Calculated properties

When MoSi2 [I4/mmm] (0.2 at.% excess Mo) is calculated with r²SCAN + transition-state theory with r²SCAN vibrations (remark: this method missed its lab check on diffusion in compounds; uses lower magnetic states in which it wasn't relaxed; may not be converged with the cell's size; a lower path may exist), the Arrhenius activation energy at 300 °C of the net-transport (not tracer) diffusivity of Mo (in the basal plane) is 1.27 eV, the log10 of the net-transport (not tracer) diffusivity of Mo in cm²/s at 100 °C (in the basal plane) is -22.0, the log10 of the net-transport (not tracer) diffusivity of Mo in cm²/s at 300 °C (in the basal plane) is -16.0, the log10 of the net-transport (not tracer) diffusivity of Mo in cm²/s at 400 °C (in the basal plane) is -14.4, the prefactor of the net-transport (not tracer) diffusivity of Mo (in the basal plane) is 1e-05 cm²/s and the activation volume of the net-transport (not tracer) diffusivity of Mo (in the basal plane) is 0.23 atomic volumes.